Computed values

| compound | case | functional | remark | log10 of the forward rate constant from the adsorbed state (s⁻¹) at 250 °C |
|---|---|---|---|---|
| methylated amorphous SiO2 (a model of SiOCH), with 2.8 Si-CH3 and 1.4 OH per nm² | reaction O-H* + RuCpEt(CO)2 → O-Ru(C5H5)(CO)2* + C2H6 (RuCpEt(CO)2 = dicarbonyl(cyclopentadienyl)(ethyl)ruthenium) at a full inhibitor layer of bis(dimethylamino)dimethylsilane (bound by SiMe2(NMe2)2 + H* → SiC4H12N* + C2H7N; 0.7 per nm²), 1.45 nm² cell, gas at 10 Pa | transition-state theory on HSE06-D3(BJ)//r2SCAN+rVV10 | not checked against measurements; an unconfirmed saddle; one patch of a glass that a learned potential made; the slab may have a lower form; with estimated vibrations | -9.2 |